Crystal & Space group & Method & Average electron effective mass [m_0] & experimental value \\
\hline
CrSeI & P4₂/mmc, tetragonal & r²SCAN & 0.17 & - \\
Mn3GeTe4 & R-3m & r2SCAN+rVV10 & 1.00 & - \\
AlSr₂SbO₆ & P4/mmm, tetragonal & r²SCAN & 0.35 & - \\
In2Se3 & Cc & r2SCAN+rVV10 & 0.16 & In2Se3 (phase not stated): electron mass = 0.24 m_e \\
defect chalcopyrite CdIn2Te4 & I-4 & r2SCAN+rVV10 & 0.14 & electron mass = 0.15 m_e (approximate, nearly independent of composition across the CdIn2Se4-CdIn2Te4 alloys, thermoelectric power) \\
Be₂ZnSe₃ & Imm2, orthorhombic & r²SCAN & 0.39 & - \\
La₂GeI₂ & P-3m1, trigonal & r2SCAN+rVV10 & 0.41 & - \\
TaSr₂O₃N & Immm, orthorhombic & r²SCAN & 0.30 & - \\